DFT results

Formula, System, Theory, Remark, Absolute IR intensity A per cell (E-field perpendicular to the surface) [km/mol]
amorphous SiO2 with 4.1 OH per nm², "band of the Si-O stretch of OH bonded to Hf and Si (one mode per cell) at the reacting site before the step O-H* + O-HfI3* → (O)2HfI2* + HI (earlier: HfI4 binds at O-H and loses I as HI), 1.5 nm² cell", rev-vdW-DF2, "not checked against measurements; one small patch, and a learned potential made the glass", 16